{"compound": "Fr2PtSb2", "space_group": "Cmcm, orthorhombic", "method": "r2SCAN meta-GGA", "energy of formation [eV/atom]": -0.57}